cubic HfVF6 (Fm-3m) was studied in DFT-r2SCAN, where its E_f equals -3.69 eV atom⁻¹.

monoclinic ordered K0.8Na0.2NbO3 (Pm) was studied in r2SCANh, where its E_f equals -2.77 eV atom⁻¹.